Simulation summary

- overall reaction TiBr4(g) + 8 SiH2I2(g) = TiSi2(s) + 4 SiI4(g) + 2 SiBr2(g) + 8 H2(g): optB88-vdW//rev-vdW-DF2 (remark: this method missed its lab check, putting depositions too far uphill) electronic energy change of the reaction, ΔE 2.90 eV, ΔG at 200 °C with each gas at 1 bar 0.47 eV, ΔG at 300 °C with each gas at 1 bar 0.04 eV, ΔG at 400 °C with each gas at 1 bar -0.42 eV
- antipolar orthorhombic (Pbca) Hf0.5Zr0.5O2 with uncompensated vacancies on 3.12% of the O sites, clamped to the polar phase's (001) plane at -2% biaxial strain, in its own lowest orientation, one quasi-random Hf16Zr16O62 cell: HSE06 on r2SCAN+rVV10 geometries (remark: not checked against measurements) ΔE vs. polar Pca21 film -43.3 meV per formula unit
- amorphous InZnO_x (In/Zn = 1/1), In atom (bonded to 5 O and 1 H; to 6 O without the defect; 1.95 Å from the defect) at an O vacancy with one H 4.6 Å away (charge -1; as H on metal; the missing O was bonded to 3 In and 1 Zn; the metals nearest to the vacant site are In at 1.7 Å, In at 2.3 Å, In at 2.5 Å, In at 2.5 Å and Zn at 3.5 Å): LAK on r2SCAN geometries (remark: such values missed their lab check, which had only other elements; a learned potential made the glass; it may ionize in a larger cell; metals trap two of the electrons, and in HSE06 such forms are almost never as stable as charge +1) nuclear quadrupole interaction constant C_Q(¹¹⁵In) 111 MHz
- hafnium oxide HfO2 (space group No. 137), Rh_Hf: r2SCAN with HSE06 band edges (remark: less sure for a partly filled d or f shell; a charge may not be stable; the host's gap may be too narrow) (1+/0) thermodynamic transition level above the valence band edge 1.61 eV, (1+/0) thermodynamic transition level below the conduction band edge 4.75 eV, (1-/2-) thermodynamic transition level above the valence band edge 3.35 eV, (1-/2-) thermodynamic transition level below the conduction band edge 3.02 eV, (2-/3-) thermodynamic transition level above the valence band edge 3.58 eV, (2-/3-) thermodynamic transition level below the conduction band edge 2.79 eV
- ruthenium silicide RuSi (space group No. 221), vacancy-mediated In diffusion, on Si's site, paired with a vacancy of Si, rich limits set by the pure elements or spontaneous vacancies, ignoring other compounds: optB86b-vdW on r2SCAN geometries (remark: the same calculation in r2SCAN missed its lab check; diffusion in real samples may be far faster) Q with thermal equilibrium vacancies (Ru-rich limit) 1.98 eV, Q with thermal equilibrium vacancies (Si-rich limit) 2.58 eV
- bare TiN(100) modified by 3:1 Cl-for-N replacement (2.8/nm²), recoil ejection of Ti from the surface, kick along the outward normal to the Ti atom, which has 1 Ti-N and 4 Ti-Cl bonds to the surface and lies 0.48 Å below the highest atom, 0.71 nm² cell at 0 K, one trajectory after a recoil of 9.7 eV: r2SCAN molecular dynamics local magnetic moment in the atomic spheres of the Ti at 83.67 fs 2.30 μ_B, local magnetic moment in the atomic spheres of the Ti at 106.13 fs 2.43 μ_B, local magnetic moment in the atomic spheres of the Ti at 131.39 fs 2.42 μ_B, local magnetic moment in the atomic spheres of the Ti at 159.46 fs 2.42 μ_B
- amorphous phase of InGaZnO4, reaction Zn-O + CH3OH → Zn-OCH3 + H-O of one molecule with one Zn-O bond, at one 1.95 Å bond picked as typical, with the attacked Zn bonded to 4 O, and the leaving O to 2 Zn and 2 In at angles of 93°, 93° and 127° to the bond: PBE0-D3(BJ) on r2SCAN+rVV10 geometries (remark: a learned potential made the glass) calculated band gap at Γ of the host cell before the molecule is added 3.34 eV
- the reaction SiH4* + Cl* → SiH3* + HCl* on Si-terminated PtSi(011) (axes b < a < c) precovered with 6.3 Cl per nm², 1.58 nm² cell: harmonic transition-state theory on r2SCAN+rVV10//rev-vdW-DF2 (remark: the same calculation in rev-vdW-DF2 missed its lab check on clean surfaces' barriers; the surface itself rearranges; only an estimate, as no saddle converged) log10 kb (s⁻¹ per site, unit coverages) at 300 °C 4.1
- HMe-amd adsorbed on Al/Cu-terminated θ-CuAl2(101), HMe-amd: N,N'-dimethylacetamidine: rev-vdW-DF2 ΔZPE_ads 0.06 eV, q_ads (Bader) -0.15 e, work function change upon adsorption at one adsorbate per 1.41 nm² -1.24 eV, highest-frequency harmonic mode of the adsorbate 3281 cm^-1
- Si3N4 on the polar faces of GaN, N atom (bonded to 3 Si at 1.79 to 1.82 Å; 2.3 Å from the defect's centre; 4.8 Å into the amorphous Si3N4 from the interface at the Ga face (0001) of GaN) at an N vacancy (charge +1; 3.7 Å into the amorphous Si3N4 from the interface at the Ga face (0001) of GaN) in a stack: PBEsol ΔSCF on HSE06 geometries (remark: atoms' shifts narrowly missed their lab check; one small model of the interface; includes a wider rearrangement of the stack; a lower structure may be missing; includes this model's interface dipole) N 1s BE shift (reference: mean line position inside defect-free GaN) 0.62 eV, N 1s core-level shift in the initial-state approximation, relative to the average for atoms inside the GaN in the absence of the defect 0.06 eV, contribution of final-state effects to the nitrogen 1s XPS peak shift from the mean position inside the GaN without the defect 0.56 eV
- amorphous InGaO_x (In/Ga = 1/2), metal atom (of those within 4 Å) whose 1s level changes most at an O vacancy (charge +2): HSE06 ΔSCF on r2SCAN geometries (remark: not checked against measurements; a learned potential made the glass; some sites include a lasting rearrangement of the glass) 1σ width of the Ga 2p core-level shift (CLS) distribution for the 21 sites where that species is Ga 0.41 eV, 1σ width of the In 3d core-level shift (CLS) distribution for the 16 sites where that species is In 0.31 eV
- monoclinic ZrO2 (space group P21/c), Nb on Zr's site next to Sc on Zr's site, charge +1, spin 1/2, about C1 symmetry, nucleus: O with 3 Zr at 2.04 to 2.18 Å, 2.87 Å from the atom with the most spin: HSE06 (remark: a lower, rearranged state exists) Fermi contact hyperfine coupling a_iso of ¹⁷O -5.03 MHz, anisotropic ¹⁷O hyperfine coupling constant b (A∥ = a + 2b) -5.70 MHz, oxygen-17 quadrupole coupling constant (QCC) -0.98 MHz, quadrupolar asymmetry parameter ηQ 0.56, N↑ − N↓ in the atom's Voronoi cell 0.032 electrons, Ns↑ − Ns↓ in the atom's PAW sphere 0.001 electrons
- amorphous InGaO_x (In/Ga = 1/5), O atom (bonded to 2 In and 1 Ga at 1.84 to 2.18 Å), defect-free, quenched sample 4: LAK on r2SCAN geometries (remark: such values missed their lab check; a learned potential made the glass) ¹⁷O quadrupole coupling C_Q (eQV_zz/h) 5.21 MHz
- monoclinic Ga2O3, Be_Ga, charge +1, spin 1, on the Ga site with 4 O at a mean 1.84 Å, about C1 symmetry, nucleus: Ga with 6 O at 1.91 to 2.13 Å, 4.25 Å from the atom with the most spin: r2SCAN on HSE06 geometries (remark: a lower, rearranged state exists; the isotropic part lacks core polarization; in a test radical the isotropic part was over 25% off the all-electron value) gallium-69 contact hyperfine constant -16.5 MHz, ⁶⁹Ga anisotropic hyperfine parameter b (A∥ = a + 2b) -0.29 MHz
- amorphous Ru35Mo65, melt-quenched: PBEsol (remark: not fully relaxed; a learned potential made the glass) density of states at the Fermi energy N(EF) 0.92 states/(eV atom)
- bare Ti(0001), ordered monolayer of the thiol C6H6S (R-SH → RS* + ½ H2, R = phenyl), 3.37 molecules per nm², 1 per cell: optB88-vdW on rev-vdW-DF2 geometries (remark: not checked against measurements; r2SCAN+rVV10's magnetism here may be an artefact; noisy by about 0.05 eV) WF of the uncoated surface 4.57 eV
- argutite (GeO2), Hg_Ge, charge 0, spin 1, about D2h symmetry, nucleus: Hg with 6 O at 2.06 to 2.08 Å, part of the defect and with the most spin: HSE06 (remark: the isotropic part lacks core polarization) isotropic ¹⁹⁹Hg hyperfine coupling a -1324 MHz, anisotropic ¹⁹⁹Hg hyperfine constant b (A∥ = a + 2b) -21.4 MHz
- Si2N2O, Si PKA, sinoite structure, axes c < b < a, bonded to 3 N and 1 O, 200-atom cell at 0 K, kicked about 3° off the line of one of its bonds, away from that neighbour, 68° from pointing at a bonded neighbour, 81° from the c axis, on a line that passes 1.6 Å from the N atom 0.7 Å ahead, one trajectory after a recoil of 42.8 eV: r2SCAN molecular dynamics potential energy increase ΔU with respect to the ideal lattice after 3.28 fs 3.08 eV, potential energy increase ΔU with respect to the ideal lattice after 5.29 fs 5.14 eV, potential energy increase ΔU with respect to the ideal lattice after 7.35 fs 6.89 eV, potential energy increase ΔU with respect to the ideal lattice after 10.92 fs 10.14 eV, potential energy increase ΔU with respect to the ideal lattice after 16.25 fs 14.54 eV, potential energy increase ΔU with respect to the ideal lattice after 24.68 fs 18.64 eV
- organosilicate glass (SiCOH) with one methyl group to three Si (modelled as Si30C10O55H30), reaction Si-CH3 + H2S → Si-SH + CH4 of one molecule with one Si-CH3 bond, at one 1.84 Å bond picked for a low transition state, with the attacked Si bonded to 3 O and 1 C, and the leaving C to 3 H and 1 Si at angles of 109°, 111° and 112° to the bond: rev-vdW-DF2 on r2SCAN+rVV10 geometries (remark: not checked against measurements; the glass is a bond-switching model) initial-state energy (molecule next to the bond) referenced to the free gas and the bare glass -0.46 eV
- F–Si(100)(2×1) with one Si–F bond per dimer atom, Si atom (in H8NSi3; bonded to 2 H and N, and to F of the surface) of reacted trisilylamine (split into FH8NSi3 (with F from the slab, with no bond to the surface) and H (on Si)), coverage 0.85 per nm²: PBEsol ΔSCF on r2SCAN+rVV10 geometries (remark: its lab check passed, but had no case like this; other products may be lower) EB(Si 2p3/2) (adsorbate-free surface E_vac = 0, calibrated to one experimental line) 107.53 eV, Si 2p3/2 binding energy shift relative to the substrate peak 1.89 eV
- alpha-quartz SiO2 (space group No. 154), H_i-Ga_Si associate, in its lowest form at each charge: HSE06 (remark: the pair may not be bound; not checked against measurements) relaxation volume ΔV_rel of the -2 charge state, Fermi energy at the valence band edge 22.4 Å³, relaxation volume of the defect with charge -2, electron chemical potential at the CBM -11.3 Å³, strain derivative of the defect formation energy, dE_f/dε, for biaxial tension in the (001) plane, q = -2, EF at the VBM -101 meV/%, lowest slope of formation energy vs. tensile strain among defect orientations, uniaxial stress along [100], charge -2, Fermi level at the valence band maximum -62 meV/%, formation energy change per unit tensile strain under [100] uniaxial stress, highest value over orientations, q = -2, EF at the valence band maximum -42 meV/%
- V_O + 2H defect close to the HfO2/Ge(001) interface, 0.4 Å into the amorphous HfO2 from interface 1, the upper (001) face of Ge against HfO2: r²SCAN (remark: one site in one model; one charge is only metastable; includes a wider rearrangement of the stack; the same calculation in HSE06 missed its lab check) +1/0 trap level above the germanium valence band edge -0.15 eV
- clean Cu(100), ordered monolayer of the alkyne C12H5F17 (R-C≡CH → RCC* + ½ H2, R = 1H,1H,2H,2H-perfluorodecyl), 2.25 molecules per nm², 1 per cell: rev-vdW-DF2 (remark: this kind of calculation missed its lab check; such tilts were far too large) chain tilt angle from the surface normal 58 degrees
- wurtzite GaN (space group P63mc), P on N's site next to interstitial F, charge +1, Cs symmetry, local vibrational mode: the 2nd highest of 4, mainly a stretch of Ga-P, in a phonon gap: PBEsol at r2SCAN's lattice (remark: its lab check passed, but had no case like this) ω_harm 472 cm^-1
- beta-Si3N4, Si_N-Hf_Si associate, charge 0, spin 1/2, on the N site with 3 Si at a mean 1.74 Å, about C1 symmetry, nucleus: Hf with 4 N at 2.02 to 2.83 Å, part of the defect, 2.68 Å from the atom with the most spin: DD-PBE0 on HSE06 geometries N↑ − N↓ in the atom's Voronoi cell 0.202 electrons
- amorphous In-Ga oxide (In:Ga = 3:1), O atom (neighbours Ga at 1.98 Å (which has 4 O), In at 2.15 Å (5 O), In at 2.22 Å (5 O), In at 2.27 Å (5 O); 2.7 Å from the defect) at an O vacancy (charge 0; the missing O was bonded to 4 In; nearest metals In at 1.5 Å, In at 2.2 Å, In at 2.2 Å, In at 2.5 Å and In at 3.7 Å): LAK ΔSCF on r2SCAN geometries (remark: not checked against measurements; a learned potential made the glass) core-electron binding energy shift ΔCEBE of O 1s from the O mean in the defect-free film 0.47 eV
- 2-atom Fe nanocluster on ML h-BN, unreacted with the surface: PBEsol (remark: the same calculation in r2SCAN+rVV10 missed its lab check) relative energy of the upright or heaped isomer with respect to the flat-lying isomer 0.05 eV
- GaMe3 adsorbed on AlN(10-10), with one OH on each top Al and one H on each top N, coverage 1.08 per nm², intact: r2SCAN+rVV10 in VASP (remark: not checked against measurements; the surface is metastable, as it has a lower form) E_ads (negative for stable adsorption) -0.98 eV
- gas-phase dissociative electron attachment e⁻ + YEt2(OH) → YEt(OH) + C2H5⁻: B2GP-PLYP-D3(BJ)//ωB97X-D3(BJ) (remark: not checked against measurements) thermodynamic threshold (T = 0 K) 2.96 eV
- In2O3 (amorphous), O atom (neighbours In at 2.08 Å (which has 5 O), In at 2.12 Å (3 O), In at 2.15 Å (6 O); 2.79 Å from the defect) at an O vacancy (charge 0; the missing O was bonded to 3 In; nearest metals In at 1.8 Å, In at 2.0 Å, In at 2.6 Å, In at 3.5 Å and In at 3.8 Å): LAK on r2SCAN geometries (remark: such values missed their lab check; a learned potential made the glass; the structure isn't a minimum in HSE06) ¹⁷O quadrupole coupling C_Q (eQV_zz/h) 4.56 MHz, ηQ 0.28
- Ge on Si's site near the interface of SiO2 on Si0.75Ge0.25(001) strained to Si, 5.5 Å into the amorphous SiO2 from interface 2, at a site bonded to 4 O, Fermi level at the VBM of Si0.75Ge0.25, against Ge and Si: r²SCAN (remark: one site in one model; not checked against measurements) defect formation energy in charge state 0 3.81 eV
- borophosphosilicate glass with three B and two P to 14 Si (modelled as Si28B6P4O75), reaction P-O + H2S → P-SH + H-O of one molecule with one P-O bond, at one 1.59 Å bond picked as typical, with the attacked P bonded to 4 O, and the leaving O to 1 P and 1 Si at an angle of 129° to the bond: r2SCAN+rVV10 (remark: the glass is a bond-switching model; other bonds change too; the highest of 2 saddles; a higher saddle may lie on the way) zero-point energy (ZPE) contribution to the transition state energy, referenced to the isolated molecule and the empty glass 0.11 eV